Simulation summary

MgO (magnesium monoxide), pair made of a Ti substitutional on Mg and a Sc substitutional on Mg (Ti$_\text{Mg}$–Sc$_\text{Mg}$), lowest-energy configuration for each charge state; r2SCAN meta-GGA (remark: the supercell may bias an open shell's anisotropy; not checked against measurements); lowest principal value of the elastic dipole (positive if it expands the crystal) (charge 0): 4.8 eV; middle principal value of the elastic dipole (positive if it expands the crystal) (charge 0): 9.9 eV; highest principal value of the elastic dipole (positive if it expands the crystal) (charge 0): 11.8 eV
W (wolfram) (Im$\bar{3}$m), Mo randomly substituted for W, concentration of 6.0 per 100 host sites; r2SCAN on PBEsol geometries; density of states at the Fermi level: 0.40 states/(eV atom)
indium diffusing along a symmetric Σ3 (111)[1$\bar{1}$0] tilt boundary in FCC copper; DFT (PBEsol) (remark: the same calculation in r2SCAN missed its lab check); segregation energy from its most stable site in bulk Cu (negative if bound): 0.00 eV
polar orthorhombic (Pca21) HfO2 with Sc on 6.25% of the cation sites and compensating vacancies on 1.56% of the O sites, (111) film at -1% biaxial strain, one quasi-random Hf30Sc2O63 cell, uniform polarization reversal through the tetragonal structure; DFT-LDA (remark: not checked against measurements); switching barrier: 57.2 meV per formula unit; energy of the reversed state relative to the start, with the dopants left in place: 4.0 meV per formula unit; spontaneous polarization (half the charge switched along c): 54.6 μC/cm²
ZrO$_2$:(Mg,W) in the polar Pca2₁ phase, on 6.25% and 6.25% of cation sites respectively, zero external stress, one Zr$_{28}$Mg$_2$W$_2$O$_{64}$ SQS supercell, one domain, index 1 for the long axis and 3 for the polar axis, pointing along P relative to fluorite; HSE06 hybrid DFT (remark: not checked against measurements); piezoelectric constant e33: -1.86 C/m²; piezoelectric constant e31: -3.25 C/m²; piezoelectric constant e32: -2.15 C/m²; piezoelectric constant e15: -0.49 C/m²; piezoelectric constant e24: 0.58 C/m²
In$_2$O$_3$ in the amorphous state, O atom (bonded to 4 In; 3.44 Å from the defect) at interstitial H (charge -1; as a hydroxyl; nearest metals In at 2.5 Å, In at 2.6 Å, In at 2.8 Å, In at 2.9 Å and In at 3.3 Å); LAK on r2SCAN geometries (remark: such values missed their lab check; a learned potential made the glass; it may ionize in a larger cell; metals trap two of the electrons, and in HSE06 such forms are almost never as stable as charge +1); quadrupole coupling C_Q of ¹⁷O: 1.19 MHz
Co/1T-ZrS$_2$ monolayer (single adatom); r2SCAN+rVV10 (remark: this method missed its lab check on metal adatoms); adsorption energy from the free atom (negative if bound): -3.876 eV
bare Si(100), with buckled dimers (p(2×2)), surface Si atom (bonded to 3 Si, and to Si of the adsorbate; 0.4 Å below the adsorbate-free surface's top heavy atom) beside reacted SiH2(NHtBu)2 (split into C8H21N2Si (on Si) and H (on Si)), coverage 0.42 per nm²; r2SCAN on r2SCAN+rVV10 geometries (remark: other products may be lower); Bader charge of Si (ground state): 0.04 e; Bader charge of Si (with the core hole, counting its charge): -1.53 e